* BaAg₂SiSe₃S (space group Cm, #8): r2SCAN (remark: signs depend on the cell's orientation) second-harmonic coefficient (d13) -10.8 pm/V, second-harmonic coefficient (d12) 6.15 pm/V, second-harmonic coefficient (d33) 1.49 pm/V, second-harmonic coefficient (d11) -1.37 pm/V, second-harmonic coefficient (d32) 1.24 pm/V, second-harmonic coefficient (d31) -0.29 pm/V
* MgCoSiO4 (space group Pnma): r²SCAN+U rms displacement at 298 K (Si, a) 0.065 Å, rms displacement at 298 K (Si, b) 0.063 Å, rms displacement at 298 K (Si, c) 0.054 Å, rms displacement at 298 K (O, a) 0.078 Å, rms displacement at 298 K (O, b) 0.074 Å, rms displacement at 298 K (O, c) 0.069 Å
* TlSe-type KInS₂: r2SCAN rms displacement at 298 K (K, c) 0.137 Å, rms displacement at 298 K (K, perpendicular to c) 0.154 Å, rms displacement at 298 K (In, c) 0.094 Å, rms displacement at 298 K (In, perpendicular to c) 0.126 Å, rms displacement at 298 K (S, c) 0.111 Å, rms displacement at 298 K (S, perpendicular to c) 0.122 Å
* Cu2ZnSiS4 (space group Pmn21), at 300 K: r2SCAN lattice thermal conductivity (a) 7.9 W/(m K), lattice thermal conductivity (b) 6.6 W/(m K), lattice thermal conductivity (c) 8.6 W/(m K)